With r²SCAN+rVV10, we obtain for tetragonal AsBaCdF (P4/nmm) a ΔE$_f$ of -2.1 eV per atom.

Calculations on a cubic CsF(100)/orthorhombic CsS(011) heterostructure with r²SCAN+rVV10 with HSE06 band edges yield a valence-band offset (CsF minus CsS) of -3.48 eV and a conduction-band offset (CsF minus CsS) of 1.16 eV.

Calculations on a bilayer with ZrS$_2$ on top of W$_{0.75}$Mo$_{0.25}$Se$_2$ with r²SCAN+rVV10 yield an E$_{bind}$ of 15.7 meV/Å^2, an interlayer distance of 3.41 Å and a potential step due to the interface dipole of 0.118 eV.

With r²SCAN+rVV10 with HSE06 band edges, we obtain for a cubic BaF$_2$(111)/hexagonal WSe$_2$(0001) heterostructure a valence-band offset (BaF$_2$ minus WSe$_2$) of -3.86 eV and a conduction-band offset (BaF$_2$ minus WSe$_2$) of 3.56 eV.

Calculations on cubic NaCl(100)/tetragonal CdGeAs$_2$(100) with r²SCAN+rVV10 yield an ideal work of separation (W$_{sep}$) of 0.232 J/m2, a shortest film–substrate distance of 2.88 Å and an interface dipole potential step ΔV of -0.301 eV.

Calculations on a missing fluorine atom (VF) in tetragonal Cd$_2$F$_4$Sb$_2$Sr$_3$ (I4/mmm) with r²SCAN+rVV10, against HSE06's band edges yield a donor CTL below the CB minimum of 0.99 eV, an energy of the defect's acceptor level (E$_{VBM}$ = 0) of 1.47 eV and an energy separation between the deepest defect level and the nearest band edge of 0.69 eV.

With r²SCAN+rVV10 with HSE06 band edges, we obtain for fcc Pt(111) deposited on trigonal Ge$_2$Sb$_2$Te$_5$(0001) (remark: this method failed a lab check: a barrier's change between two metals on one substrate) a Φ$_{Bn}$ of 0.203 eV and a Φ$_{Bp}$ of 0.130 eV.

With r²SCAN+rVV10 with HSE06 band edges, we obtain for fcc Au(100) deposited on orthorhombic Zn$_2$SnO$_4$(010) [spinel (110)] (remark: this method failed a lab check: a barrier's change between two metals on one substrate) a Φ$_{Bn}$ of 0.868 eV and a Φ$_{Bp}$ of 1.95 eV.

With r²SCAN+rVV10 with HSE06 band edges, we obtain for Fm-3m RbCl(100) on Fm-3m SrSe(100) a valence-band offset (RbCl minus SrSe) of -3.31 eV and a conduction-band offset (RbCl minus SrSe) of 0.0378 eV.

Calculations on an ε-GaSe(0001)/orthorhombic YCuS$_2$(001) heterostructure, coincidence cell 2 with r²SCAN+rVV10 with HSE06 band edges yield a valence-band offset (GaSe minus YCuS$_2$) of 0.217 eV and a conduction-band offset (GaSe minus YCuS$_2$) of -0.654 eV.

Calculations on hexagonal C(0001)/cubic K$_2$O(111) with r²SCAN+rVV10 yield a shortest film–substrate distance of 3.06 Å and an interface dipole potential step ΔV of 2.35 eV.

With r²SCAN+rVV10 with HSE06 band edges, we obtain for the HfTe$_2$–1L MoSi$_2$N$_4$ interface (remark: this method failed a lab check: a barrier's change between two contacts, against spectra) a Φ$_{Bn}$ of 1.22 eV and a Φ$_{Bp}$ of 1.16 eV.

With r²SCAN+rVV10, we obtain for orthorhombic ZrSi(010)/cubic SrO(100) (remark: this method failed a lab check: work of separation) an ideal work of separation (W$_{sep}$) of 0.677 J/m2.

With HSE06 with spin–orbit coupling, we obtain for the Al$_{0.125}$In$_{0.875}$P/Al$_{0.3125}$Ga$_{0.6875}$As$_{0.5625}$Sb$_{0.4375}$ interface on InP(001) a conduction-band offset (Al0.3125Ga0.6875As0.5625Sb0.4375 minus Al0.125In0.875P) of 0.222 eV, a valence-band offset (Al0.125In0.875P minus Al0.3125Ga0.6875As0.5625Sb0.4375) of -0.665 eV, a theoretical bandgap of Al0.125In0.875P of 1.57 eV and a theoretical bandgap of Al$_{0.3125}$Ga$_{0.6875}$As$_{0.5625}$Sb$_{0.4375}$ of 1.13 eV.

With GGA-PBEsol, we obtain for a (116) slab of tetragonal HfNi$_2$Si$_2$ (I4/mmm) (spin-unpolarized) an electron work function of 4.3 eV.

Calculations on F-43m ZnTe(111)A on I-4m2 KGa3(110), fit 3 with r²SCAN+rVV10 yield an ideal work of separation (W$_{sep}$) of 0.712 J/m2, a shortest film–substrate distance of 2.57 Å and an interface dipole potential step ΔV of 1.44 eV.